Simulation summary

CdPb2HgSTe3 (space group Pm) was studied in DFT (LDA), where its cell volume per atom equals 34.2 Å³ per atom. Cs3NaMoWO8 (space group P3m1) (+1% biaxial strain in the (0001) plane, other dimensions held) was studied in DFT (r2SCAN) (remark: without LO-TO splitting), where its maximum zone-center phonon frequency (no LO-TO splitting) equals 938 cm-1. ThTeF2 (space group Pmmn, orthorhombic) (under uniaxial strain of -2.4% in the [001] direction) was studied in hybrid DFT (HSE06), where its calculated band-gap energy equals 2.17 eV. Within HSE06+D3, CaMgAsCl (space group R-3m, rhombohedral) (under an applied pressure of 1.5 GPa) is found to have a lowest q = 0 optical phonon frequency ν_opt (minus sign if imaginary) of 76.64 cm-1.